Calculated properties

compound; symmetry; theory; remark; ΔH_mix relative to ScRu (Pm-3m) and AlRu (Pm-3m) [meV atom⁻¹]
ScAl2Ru3; P-3m1, trigonal; GGA-PBEsol; doubtful: it includes the strain energy of another functional's geometry; 1.021